ScCuGe (space group P6̄2m), (101̄0) surface plane, film thickness 22.3 Å; PBEsol; near-Fermi-level density of states (DOS, window half-width ≈ 0.2 eV) 0.261 states/eV per atom
IrPtSn₄ (space group P4/mmm); SCAN+rVV10; near-Fermi-level density of states (DOS, window half-width ≈ 0.2 eV) 0.215 states/eV per atom
Ca₅Ag (space group P4/mmm); r2SCAN; near-Fermi-level density of states (DOS, window half-width ≈ 0.2 eV) 1.027 states/eV per atom
LaNiAgSi₂ (space group P4/nmm); HISS; near-Fermi-level density of states (DOS, window half-width ≈ 0.2 eV) 0.251 states/eV per atom
V₂NAs (space group P6₃/mmc); OFR2; near-Fermi-level density of states (DOS, window half-width ≈ 0.2 eV) 0.794 states/eV per atom
SrPt2Si (space group P6222), (11-20) surface, 4.1 Å film; PBEsol; near-Fermi-level density of states (DOS, window half-width ≈ 0.2 eV) 0.366 states/eV per atom
YNi2Sb2 (space group P4/nmm), (100) surface, 4.4 Å film; HSE06; near-Fermi-level density of states (DOS, window half-width ≈ 0.2 eV) 0.394 states/eV per atom
Sc₄AsS₃ (space group I4/mmm), (100) surface plane, film thickness 13.1 Å; r2SCAN (remark: doubtful); near-Fermi-level density of states (DOS, window half-width ≈ 0.2 eV) 0.559 states/eV per atom
ZrTi₄ (space group I4/m), (110) surface plane, film thickness 13.9 Å; HSEsol; near-Fermi-level density of states (DOS, window half-width ≈ 0.2 eV) 0.865 states/eV per atom
fcc RuH, (110) surface plane, film thickness 8.4 Å; LDA; near-Fermi-level density of states (DOS, window half-width ≈ 0.2 eV) 0.630 states/eV per atom
Y₄AgZn (space group P4/mmm), (110) surface plane, film thickness 10.0 Å; LDA; near-Fermi-level density of states (DOS, window half-width ≈ 0.2 eV) 1.375 states/eV per atom
Mn₂FeCo (space group I4/mmm); HSE06; near-Fermi-level density of states (DOS, window half-width ≈ 0.2 eV) 0.407 states/eV per atom; spin polarization near the Fermi level -51.26 %; highest spin moment of any atom 3.559 μB
YScAu2Ge2 (space group P3m1); r2SCAN; near-Fermi-level density of states (DOS, window half-width ≈ 0.2 eV) 0.336 states/eV per atom
AgIn₅ (space group Cmmm), (010) surface plane, film thickness 19.6 Å; HSE06 (remark: doubtful); near-Fermi-level density of states (DOS, window half-width ≈ 0.2 eV) 0.334 states/eV per atom
Ni₂SeTe₂ (space group P1̄); r2SCAN+rVV10; near-Fermi-level density of states (DOS, window half-width ≈ 0.2 eV) 0.600 states/eV per atom
MnAuAg (space group I4mm), (110) surface plane, film thickness 11.8 Å; LDA (remark: doubtful); near-Fermi-level density of states (DOS, window half-width ≈ 0.2 eV) 0.473 states/eV per atom